K2HgSe [Fm-3m]; HSE06 hybrid DFT; calculated lowest direct bandgap: 2.49 eV; calculated band gap with SOC: 2.25 eV